monoclinic CuIrS2 (copper iridium sulfide) (space group No. 11), (010) surface, 12.5 Å film by vdW-DF2 → VBM depth below vacuum 5.5 eV